## monoclinic SrLaGa2 (P21/m)
r²SCAN results
shortest Ga–Ga bond length: 2.66 Å
shortest La–Ga bond length: 3.16 Å
shortest Sr–Ga bond length: 3.40 Å

## monoclinic RbCoNbSe3 (P21/m)
HSE results
computed E_gap: 1.05 eV

## monoclinic PdV2Se2S4 (C2/m)
r2SCAN+rVV10 results
mean atomic volume: 18.4 Å^3/atom

## monoclinic Sc2OI3 (C2/m)
r2SCAN+rVV10 results
CBM effective mass: 1.70 m₀

## CsAg2Br3 (Cmcm)
r2SCAN+rVV10 results
ΔHf: -0.96 eV per atom

## tetragonal CsReO2F4 (P-421m)
r2SCAN+rVV10 results
number of electrons in occupied 5p states per Cs atom: 6.0
occupied Cs 5p band center relative to the valence band maximum: -4.30 eV
number of electrons in occupied 5d states per Re atom: 3.7
occupied Re 5d band center relative to the valence band maximum: -4.48 eV
number of electrons in occupied 2p states per O atom: 4.5
occupied O 2p band center relative to the valence band maximum: -1.76 eV

## tetragonal Y2SiSe (I41/amd)
r²SCAN results
free-carrier plasma energy without interband screening: 1.84 eV
lowest plasmon energy: 15.67 eV
solar absorptance of an opaque sample: 60 %
luminous transmittance of a 10 nm thick film: 43 %
spectral extent of optical hyperbolicity: 0.00 eV
⟨ε2^inter⟩ (800–2500 nm): 15

## tetragonal ZnFeGeO4 (P4122)
r2SCAN+U results
effective mass of conduction electrons within the a–b plane: 0.30 m₀
effective electron mass in the c direction: 0.31 m₀

## monoclinic PmSeCl (P21/m)
r2SCAN+rVV10 results
remark: 4f levels left out
convex hull distance ΔE_hull: 28 meV atom⁻¹
ρ: 5.13 g/cc

## NaZnSc(SO4)3 (R3c)
r²SCAN results
hole effective mass in the ab plane: 2.1 m₀
hole effective mass along [001]: 12 m₀

## cubic PaRu3 (Pm-3m)
r²SCAN results
colour parameter L*: 84
CIELAB a*: 0.00
CIELAB b*: 17
CIELAB chroma: 17

## tetragonal LaIr2Al9 (I41/amd)
r²SCAN results
plasma frequency: 2.49 eV
Fermi-surface rms average of vF: 3.20 ×10⁵ m/s
ρλ: 28.3 ×10⁻¹⁶ Ω m²
minimum plasma energy ħω_p: 1.87 eV
highest plasma frequency ωp in any direction: 3.40 eV
figure of merit ρλ along the optimal transport axis: 16.3 ×10⁻¹⁶ Ω m²

## trigonal Rb3Hg2MnCl9 (P-3m1)
HSE results
computed E_gap: 1.15 eV

## orthorhombic ScZrNiRu (Pmmm)
r²SCAN results
Zr quadrupolar coupling magnitude: 16.0 MHz
highest Zr NQR frequency: 4.78 MHz
principal component of the electric field gradient at the nickel site: 0.48 ×10²¹ V/m²
EFG asymmetry parameter η at the Ni site: 0.86
Ni quadrupolar coupling magnitude: 1.89 MHz
highest Ni NQR frequency: 1.05 MHz

## orthorhombic Sc11Ir4Al9 (Cmmm)
r²SCAN results
resistivity–mean free path product along the worst axis: 47.6 ×10⁻¹⁶ Ω m²

## monoclinic La2ScZrAs4 (P2/m)
r²SCAN results
free-carrier plasma energy without interband screening: 3.56 eV
minimum Drude plasma frequency over polarization directions: 3.48 eV
lowest plasmon energy: 0.88 eV
width of the transparency window above the plasmon: 0.03 eV
solar absorptance of an opaque sample: 60 %
luminous transmittance of a 10 nm thick film: 33 %